Simulation summary

Nb₂₁S₈ in No. 87, (110)-oriented surface, terminated by half a plane of Nb, with Nb and S beneath; r2SCAN meta-GGA; surface energy σ: 1.70 J/m^2
SrNi₂As₂O₈ in No. 148, (011̄5)-oriented surface, O-terminated, with 2 O beneath, from the bulk band edges; HSE06 hybrid DFT; EA: 3.79 eV
monoclinic aluminium niobate; r2SCAN meta-GGA; first-neighbor distance r(Nb–O): 1.79 Å; first-neighbor distance r(Al–O): 1.84 Å
K4ThMo4O16 in I41/a, (100) surface, ending in O (out of MoO) over K, O, Mo (out of MoO) and 2 O; r2SCAN meta-GGA; surface energy σ: 0.37 J/m^2
Sc₂Gd₂BI₅ in No. 12; HSE06 hybrid DFT; calculated monolayer band gap: 0.38 eV
Ga₂AuSc₂ in No. 127, (201)-oriented surface, Ga-terminated, with Sc beneath; r2SCAN meta-GGA; surface energy σ: 1.33 J/m^2
ZnSr₂N₂ in No. 139, native strontium interstitial, in the growth that favours it most; r²SCAN with HSE06 band edges; midgap formation energy: 3.25 eV
ZnRu₃V₂ in No. 123, (100)-oriented surface, V₂Zn-terminated, with 3 Ru beneath and, on the other side, terminated by 3 Ru, with V₂Zn beneath; r2SCAN meta-GGA; average surface energy: 2.84 J/m^2; average tensile surface stress (τ11 + τ22)/2: 2.1 N/m
ordered Sr₀.₅Ca₁.₅Sn in No. 26, (011)-oriented surface, Sr-terminated, with CaSn beneath, from the bulk band edges; r2SCAN meta-GGA; ionization potential (IP): 2.63 eV
CdLi₂SiS₄ in No. 31, nitrogen-for-sulfur substitution, site 2a at 0 0.69 0.34; r²SCAN with HSE06 band edges (remark: further charges may be stable); emission FWHM at room temperature for electron capture in charge state 0: 0.52 eV
BN (boron nitride) in No. 194, migration of the phosphorus interstitial, hexagonal, -1 charge state; r2SCAN meta-GGA; migration barrier in the (0 0 1) plane: 0.58 eV
Ga₂Sr₃O₆ in No. 139, (101)-oriented surface, GaO-terminated, with O beneath, from the bulk band edges; r2SCAN meta-GGA; EA: 2.97 eV